Simulation summary

When an oxygen-for-carbon substitution (O_C) in C2MoTa [P-6m2] (sublattice concentration 1/24) is calculated with r2SCAN+rVV10, the substitution energy is -4.06 eV.
We ran HSE06+D3(BJ) on the rhombohedral Al4C3 (11-20) surface (t_film = 5.0 Å) and found that its computed bandgap is 0.89 eV. When bulk Al4C3 (R-3m) is measured, the band gap is 2.0 eV (approximate value).